* Ni3Al (Pm-3m), antisite disorder, long-range order parameter 0.90, where 1 is ordered and 0 random, begun with parallel moments: PBEsol ρ_calc 7.73 g/cc, volume dilatation referred to a perfect lattice of as many sites (uncertain by no less than 0.5 percentage points) 0.4 %
* Ta (Im-3m), random distribution of Ti on the Ta sublattice, 12.0 per 100 lattice sites: PBEsol ρ_calc 15.7 g/cc, volume dilatation referred to a perfect lattice of as many sites (uncertain by no less than 0.5 percentage points) -0.8 %
* La,H-codoped polar orthorhombic HfO2 (Pca2₁) with La on 6.25% of cation sites and H on 3.12% of anion sites, stress-free, one quasi-random Hf30La2O62H2 cell: r²SCAN+rVV10 mass density ρ 10.200 g/cc, effective polar vibrational mode frequency 311 cm^-1
* solid Sr(C13H22N)2 (C13H22N has SMILES Cc1c(C)c(CCN(C)C)[c-](C)c1C), molecular crystal, space group R-3c, 6 formula units per primitive cell, hypothetical packing copied from the Ba analogue: rev-vdW-DF2 D_calc 1.256 g/cc, lattice constant a 17.028 Å, lattice constant c 44.750 Å
* solid Mn2(C7H12N3)2(C5H5)2 (C7H12N3 has SMILES C1CN=C2[N-]CCCN2C1), molecular crystal, space group P-1, 1 formula unit per primitive cell: rev-vdW-DF2 (remark: the crystal's bond lengths may be wrong, to judge by measurements) D_calc 1.440 g/cc, lowest optic mode frequency at the Brillouin-zone centre 31 cm^-1
* solid Zr(C20H29)(C7H7) (C20H29 has SMILES c1c(C2CCCC2)c[c-](C2CCCC2)c1C1CCCC1, C7H7 has SMILES C1=CC=C[CH-]C=C1), molecular crystal, space group Pna21, 8 formula units per primitive cell, an ordered model of a disordered crystal: rev-vdW-DF2 D_calc 1.409 g/cc, length of the shortest crystallographic axis 11.191 Å, second largest of the lattice parameters a, b and c 18.505 Å, longest cell axis length 20.569 Å
* NiAl (Pm-3m), random distribution of Cl on the Ni sublattice, 6.1 per 100 lattice sites, or 12% of the Ni sites: PBEsol (remark: many defects may have changed form on relaxing) ρ_calc 5.50 g/cc, volume dilatation referred to a perfect lattice of as many sites (uncertain by no less than 0.5 percentage points) 7.1 %
* Ir (Fm-3m), random distribution of Ta on the Ir sublattice, 12.0 per 100 lattice sites: PBEsol ρ_calc 22.0 g/cc, volume dilatation referred to a perfect lattice of as many sites (uncertain by no less than 0.5 percentage points) 2.3 %
* Ba-doped, O-deficient tetragonal Hf0.5Zr0.5O2 (P42/nmc) with Ba on 6.25% of cation sites and compensating vacancies on 3.12% of O sites, clamped to the polar phase's (111) plane at 0% biaxial strain, in its own lowest orientation, one quasi-random Hf15Zr15Ba2O62 cell: r²SCAN+rVV10 (remark: the tetragonal cell is distorted, and is tetragonal only on average) mass density ρ 8.045 g/cc, effective polar vibrational mode frequency 256 cm^-1
* Ti72Al18O10 in amorphous form, melt-quenched: PBEsol (remark: a learned potential made the glass) dens. 4.41 g/cc
* Cu (Fm-3m), random distribution of Pd on the Cu sublattice, 25.0 per 100 lattice sites: PBEsol ρ_calc 10.1 g/cc, volume dilatation referred to a perfect lattice of as many sites (uncertain by no less than 0.5 percentage points) 8.3 %
* solid Li2(C11H25N2Si)2 (C11H25N2Si has SMILES CC(C)[N-][Si](C)(C)CN1CCCCC1), molecular crystal, space group C2/c, 2 formula units per primitive cell: rev-vdW-DF2 D_calc 1.092 g/cc, unique-axis lattice constant 8.187 Å